Calculated properties

Crystal & Space group & Case & Method & Result \\
\hline
Hf4W & I4/m, No. 87 & - & hybrid DFT (HSE06) & DOS near EF (about ±0.2 eV) 0.891 states/eV per atom \\
Y2ZrAl6 & P6/mmm & - & DFT (r2SCAN) & DOS near EF (about ±0.2 eV) 0.303 states/eV per atom \\
HfNi2Si2 & I4/mmm, No. 139 & - & vdW-DF2 & DOS near EF (about ±0.2 eV) 0.536 states/eV per atom \\
In3AlSb2As2 & R3m, No. 160 & -1.2% biaxial strain parallel to (0001) & DFT-PBEsol & DOS near EF (about ±0.2 eV) 0.039 states/eV per atom; energy difference ΔE with respect to the unstrained lattice 2.771 meV/atom; avg. in-plane stress (+ = tension) -1.260 GPa \\
MgSn2Bi2 & Cmc21 & on the lattice of MgSn2Sb2 & DFT (r2SCAN) & DOS near EF (about ±0.2 eV) 0.296 states/eV per atom \\
NbAgRu & P6_3/mmc, No. 194 & same cell size and shape as NbCuAg & r2SCAN-L & DOS near EF (about ±0.2 eV) 1.133 states/eV per atom \\
monoclinic WP2 & - & applied [100]–[010] shear of +5.4% & LAK & DOS near EF (about ±0.2 eV) 0.260 states/eV per atom \\
Ti3S2Se4 & P3m1, No. 156 & -1% biaxial strain parallel to (0001) & DFT (r2SCAN) & DOS near EF (about ±0.2 eV) 0.218 states/eV per atom \\
Ta3W2Mo & Cmm2, No. 35 & - & DFT-PBEsol & DOS near EF (about ±0.2 eV) 0.695 states/eV per atom; Voigt–Reuss–Hill shear modulus 91.63 GPa; Young's modulus (Voigt–Reuss–Hill average) 245.3 GPa; Drude plasma energy ħω_p averaged over directions 7.071 eV; (ρλ)_avg over directions 7.245 10⁻¹⁶ Ω m²; Poisson's ratio (Hill) 0.338 \\
GaAl3N2Sb2 & P3m1, No. 156 & - & hybrid DFT (HSE06) & DOS near EF (about ±0.2 eV) 0.174 states/eV per atom \\
CuSi & Immm, No. 71 & P = 7.5 GPa & DFT (r2SCAN) & DOS near EF (about ±0.2 eV) 0.232 states/eV per atom \\
ZnMoPt6 & P4/mmm, No. 123 & - & optB86b-vdW & DOS near EF (about ±0.2 eV) 0.688 states/eV per atom \\
NiB & Cmcm, No. 63 & - & revTPSS & DOS near EF (about ±0.2 eV) 0.275 states/eV per atom; mean magnitude of the group velocity on the Fermi surface 5.011 10⁵ m/s \\
SrTiNiAs2 & I-4m2, No. 119 & - & AM05 & DOS near EF (about ±0.2 eV) 0.243 states/eV per atom \\
Ni2Cu2Al & I4/mmm, No. 139 & -1% biaxial strain parallel to (001) & DFT (LDA) & DOS near EF (about ±0.2 eV) 0.419 states/eV per atom \\
Ta2Si & I4/mcm, No. 140 & - & hybrid DFT (HSE06) & DOS near EF (about ±0.2 eV) 0.380 states/eV per atom \\